Calculated properties

YAg₂Al₂ (I4/mmm) by r²SCAN -> interband ε2 (3 eV) 9.9, interband ε2 (5 eV) 8.3